Crystal; System; Theory; Remark; E_ads before reaction (negative = bound) [eV]; Reaction energy relative to the separated reactants [eV]
otherwise H-covered Si(001)-2×1 with rebonded SB steps; reaction H2Se(g) → SeH* + H* (dissociative adsorption) at two neighbouring rebonded atoms at a step's foot (bare Si and bare Si), 4.73 nm² cell; RPBE//r2SCAN+rVV10; not checked against measurements; 0.07; -2.55